Calculated properties

| Crystal | System | Method | Remark | Result |
|---|---|---|---|---|
| gaseous BCl(OH)2 | name: chlorodihydroxyborane | r²SCAN-D4//ωB97X-D3(BJ) | not checked against measurements | vertical ionization energy 11.61 eV; adiabatic ionization energy 11.30 eV |
| gaseous TaF | name: tantalum monofluoride | ωB97M-V//ωB97X-D3(BJ) | not checked against measurements; includes a large, rough spin-orbit shift | vertical ionization energy 7.79 eV; adiabatic ionization energy 7.74 eV; vertical electron affinity 0.47 eV; adiabatic electron affinity 0.55 eV; anion vertical detachment energy 0.65 eV |
| gaseous C2H3F | name: fluoroethylene | r²SCAN-D4//ωB97X-D3(BJ) | this method's mean absolute error is over its lab check's limit | vertical ionization energy 10.34 eV |
| gaseous ScEtCl2 | name: dichloro(ethyl)scandium | B2GP-PLYP-D3(BJ)//ωB97X-D3(BJ) | not checked against measurements | vertical ionization energy 9.28 eV; adiabatic ionization energy 8.41 eV; vertical electron affinity 0.63 eV; adiabatic electron affinity (the anion is rearranged) 1.11 eV; anion vertical detachment energy (the anion is rearranged) 1.51 eV |
| gaseous SnCl3(OPh) | name: trichloro(phenoxo)tin | r²SCAN-D4//ωB97X-D3(BJ) | not checked against measurements | vertical ionization energy 8.70 eV; adiabatic ionization energy 8.05 eV; vertical electron affinity 1.23 eV; adiabatic electron affinity 2.61 eV; anion vertical detachment energy 3.55 eV |
| gaseous GaCl2(Me-amd) | name: dichloro(N,N'-dimethylacetamidinato)gallium | ωB97M-V//ωB97X-D3(BJ) | not checked against measurements | vertical ionization energy 8.58 eV; adiabatic ionization energy 8.23 eV; adiabatic electron affinity (the anion is rearranged) 0.40 eV; anion vertical detachment energy (the anion is rearranged) 3.05 eV |
| gaseous Cu(N2) | name: (dinitrogen)copper | r²SCAN-D4//ωB97X-D3(BJ) | not checked against measurements | vertical ionization energy 8.14 eV; adiabatic ionization energy 6.93 eV; vertical electron affinity 1.26 eV; adiabatic electron affinity 1.26 eV; anion vertical detachment energy 1.27 eV |
| gaseous TaH2F2 | name: difluorodihydridotantalum | r²SCAN-D4//ωB97X-D3(BJ) | not checked against measurements | vertical ionization energy 8.35 eV; adiabatic ionization energy 7.99 eV; vertical electron affinity 0.19 eV |
| gaseous Zr(NMe2)(OH) | name: (dimethylamido)(hydroxo)zirconium | CCSD(T)//ωB97X-D3(BJ) | not checked against measurements; a ground state's spin is unsure | vertical ionization energy 6.02 eV; adiabatic ionization energy 5.69 eV; vertical electron affinity 0.40 eV; adiabatic electron affinity 0.57 eV |
| gaseous Zr(SiH3)4 | name: tetrakis(silyl)zirconium | PBE0-D3(BJ)//ωB97X-D3(BJ) | not checked against measurements | vertical ionization energy 8.65 eV; adiabatic ionization energy (the cation is rearranged) 5.97 eV; vertical electron affinity 2.15 eV; adiabatic electron affinity 2.52 eV; anion vertical detachment energy 2.67 eV |
| gaseous Ru(EtCp)Et(CO)2 | name: dicarbonyl(ethyl)(ethylcyclopentadienyl)ruthenium | PBE0-D3(BJ)//ωB97X-D3(BJ) | not checked against measurements | vertical ionization energy 7.89 eV; adiabatic ionization energy 7.44 eV; adiabatic electron affinity 0.21 eV; anion vertical detachment energy 1.11 eV |
| gaseous IrF5 | name: iridium pentafluoride | CCSD(T)//ωB97X-D3(BJ) | not checked against measurements; a large triples correction; includes a large, rough spin-orbit shift | vertical ionization energy 12.36 eV |